{"compound": "indium zinc oxide (amorphous, 5 In per 1 Zn)", "system": "In atom (neighbours O at 2.09, 2.13, 2.18, 2.18 and 2.18 Å; H at 1.87 Å; nearest metal In at 3.13 Å; 1.87 Å from the defect) at an O vacancy with one H 3.7 Å away (charge -1; as H on metal; the missing O was bonded to 3 In; the metals nearest to the vacant site are In at 1.9 Å, In at 2.0 Å, In at 2.4 Å, In at 2.7 Å and Zn at 4.0 Å)", "method": "DFT-r2SCAN", "remark": "such values missed their lab check, which had only other elements; a learned potential made the glass; the structure isn't a minimum in HSE06; it may ionize in a larger cell; metals trap two of the electrons, and in HSE06 such forms are almost never as stable as charge +1", "quadrupole coupling C_Q of ¹¹⁵In [MHz]": 152, "field-gradient asymmetry η": 0.78}
{"compound": "amorphous indium gallium zinc oxide with an atomic ratio of In:Ga:Zn = 3:1:1", "system": "In atom (bonded to 6 O; 3.81 Å from the defect) at an O vacancy with one H 4.0 Å away (charge -1; as H on metal; the missing O was bonded to 2 In and 2 Zn; the metals nearest to the vacant site are Ga at 1.6 Å, In at 1.6 Å, Zn at 2.1 Å, Ga at 3.2 Å and Zn at 3.4 Å)", "method": "DFT-r2SCAN", "remark": "such values missed their lab check, which had only other elements; a learned potential made the glass; it may ionize in a larger cell; metals trap two of the electrons, and in HSE06 such forms are almost never as stable as charge +1", "quadrupole coupling C_Q of ¹¹⁵In [MHz]": 163, "field-gradient asymmetry η": 0.77}
{"compound": "amorphous indium gallium zinc oxide with an atomic ratio of In:Ga:Zn = 1:2:1", "system": "In atom (neighbours O at 2.14, 2.15, 2.19 and 2.25 Å; H at 1.76 Å; nearest metal Ga at 3.22 Å; 1.76 Å from the defect) at an O vacancy holding one H (charge -1; as H on metal; the missing O was bonded to 1 In, 1 Ga and 1 Zn; nearest metals Zn at 1.7 Å, Ga at 1.9 Å, In at 2.6 Å, Ga at 3.0 Å and Ga at 3.4 Å)", "method": "HSE06 on r2SCAN geometries", "remark": "such values missed their lab check, which had only other elements; a learned potential made the glass; it may ionize in a larger cell; metals trap two of the electrons, and in HSE06 such forms are almost never as stable as charge +1", "quadrupole coupling C_Q of ¹¹⁵In [MHz]": -347, "field-gradient asymmetry η": 0.48}
{"compound": "amorphous indium gallium zinc oxide with an atomic ratio of In:Ga:Zn = 2:1:3", "system": "In atom (with a share of the trapped electrons; neighbours O at 2.10, 2.10 and 2.14 Å; nearest metal Zn at 2.59 Å; 3.96 Å from the defect) at interstitial H (charge -1; as a hydroxyl; nearest metals Zn at 2.6 Å, Zn at 2.6 Å, In at 2.6 Å, In at 2.8 Å and In at 2.8 Å)", "method": "DFT-r2SCAN", "remark": "such values missed their lab check, which had only other elements; a learned potential made the glass; it may ionize in a larger cell; metals trap two of the electrons, and in HSE06 such forms are almost never as stable as charge +1; includes a lasting rearrangement of the glass", "quadrupole coupling C_Q of ¹¹⁵In [MHz]": -265, "field-gradient asymmetry η": 0.85}